DFT results

We ran rev-vdW-DF2 on an ordered monolayer of the thiol C11H25NS (R-SH → RS* + ½ H2, R = 11-aminoundecyl) on bare Ag(111) (3.97 molecules per nm², 2 per cell) (remark: this kind of calculation missed its lab check; without the metal adatoms that real thiolates bind; such tilts were far too large) and found that its mean tilt of the tails from the surface normal is 47.5 degrees.
When substitutional vanadium on the Al site in rhombohedral lanthanum aluminum oxide (N↑ − N↓ equivalent to 2 μB at q = 0 and 3 μB at q = -1) is calculated with HSE06, the mass-weighted displacement ΔQ between the charge states (0/-1) is 1.74 amu^½ Å and the largest displacement of an atom between the charge states (0/-1) is 0.07 Å.
When the removal of one surface atom as SiF4(g) on adatom–rest-atom Si(111)(2×2) dosed from the pristine state to 7.8 adsorbed HF per nm² (in-plane supercell area: 1.53 nm2) is calculated with r²SCAN+rVV10 (remark: not checked against measurements; a rebuilt layer, which a real surface needn't reach; an upper bound), the removal energy (at the easiest site found, with any ligands taken from the surface) is 1.12 eV.
We ran HSE06-D3(BJ)//r²SCAN+rVV10 on the etch step (*O)3Si(OH) + HF(g) + NH3(g) → (*O)3SiF + H2O(g) + NH3(g) (HF replacing OH, with NH3 as the proton's relay) on OH-terminated α-cristobalite SiO$_{2}$(101) (4.9 single silanols/nm²) (in-plane supercell area: 1.63 nm2) (remark: r2SCAN+rVV10 missed its lab check on barriers; a higher saddle may lie on the way; the saddle covers only a later part of the step) and found that its transition-state energy (relative to the separated reactants) is -0.57 eV.
We ran HSE06 (relaxed in HSE06) on interstitial H in amorphous In-Mg-O with an In/Mg atomic ratio of 5/1 (remark: a learned potential made the glass; not checked against measurements; the RPA puts such levels lower in energy) and found that its standard deviation over samples of the transition level (+1/-1, between each charge's most stable site, counting only the hydride at -1) is 0.10 eV.
We ran PBEsol on r²SCAN geometries on vacancy-assisted Nb migration in IrAl in No. 221 (substituting for Al, as a complex with a vacant Al site) (remark: the same calculation in r2SCAN missed its lab check; may not be converged with the cell's size) and found that its activation energy of diffusion at a fixed vacancy concentration is 3.25 eV.
When gaseous Ni(CH3O)(dmap) (dmap: 1-dimethylamino-2-propoxide) is calculated with ωB97M-V//ωB97X-D3(BJ), the ground-state spin multiplicity is 3.
We ran ωB97M-V//r²SCAN+rVV10 on the reaction Sn* + 4 F* + 4 SiH4(g) → Sn vacancy + SnH4(g) + 4 SiH3F(g) at a top Sn atom (originally bonded to 5 O and 1 F) on fluorinated (110) face of rutile-phase SnO$_{2}$ carrying 9.3 fluorine atoms per square nanometer (in-plane supercell area: 1.29 nm2) (remark: r2SCAN+rVV10 missed its lab check on which materials etch; sensitive to the slab's thickness; the last uptake includes an O atom's return to its site) and found that its overall reaction energy per atom removed is 2.66 eV.
When oxygen vacancy near the a-Hf$_{0.5}$Zr$_{0.5}$O$_{2}$/a-SiO$_{2}$ interface (1.9 Å into the amorphous Hf0.5Zr0.5O2 from interface 1, total charge +1, reaction: H in the O vacancy → the vacancy + H on a nearby anion) is calculated with r²SCAN + harmonic transition-state theory (remark: one path at one site in one model; the products have a lower arrangement; only H's modes are counted; no tunnelling; not checked against measurements), the kinetic isotope effect on the reverse rate, hydrogen over deuterium (at 125 °C) is 5.0 and the kinetic isotope effect on the reverse rate, hydrogen over deuterium (at 400 °C) is 2.7.
We ran r2SCAN on an O atom (bonded to 3 Ga; to 4 Ga without the defect; 3.64 Å from the defect) at an O vacancy holding one H (charge +1; as H on metal; the missing O was bonded to 1 In and 2 Ga; nearest metals Ga at 1.7 Å, In at 2.2 Å, Ga at 2.8 Å, Ga at 3.0 Å and Ga at 3.3 Å) in amorphous ternary oxide containing indium and gallium in a mole ratio of 1 to 5 (remark: not checked against measurements; a learned potential made the glass; includes a lasting rearrangement of the glass; without the cell's charged background, about 0.2 eV higher per unit of positive charge; with the core hole its sign may differ) and found that its initial-state O 1s binding-energy shift (relative to its element's mean in the defect-free film) is 0.30 eV and its initial-state O 1s binding-energy shift (relative to the same atom without the defect) is -0.13 eV.
When one Cd adatom on free-standing monolayer h-BN with a Stone-Wales defect (landing site for approach from below) is calculated with r²SCAN+rVV10 (remark: the atom heals the defect), the Bader charge of Cd is 0.03 e, the Hirshfeld moment of Cd is 0.00 μB, the net spin moment is 0.0 μB, the shortest Cd-B distance is 3.59 Å and the shortest Cd-N distance is 3.61 Å.
When one impact of a neutral 50 eV Ar atom on bare MgO(100) (incident along the normal, aimed at a point 0.1 Å from the highest Mg atom, on a line that passes 0.10 Å from Mg at the top and 0.09 Å from O 2.1 Å below the top, slab at 0 K, at the moment of the greatest force on the projectile) is calculated with r²SCAN molecular dynamics (remark: one trajectory, not a mean), the force on the projectile is 80.4 eV/Å, the distance from the projectile to the nearest Mg atom is 1.35 Å, the depth of the projectile (below the host's highest atom, negative above it) is -1.08 Å and the kinetic energy of the projectile is 15.59 eV.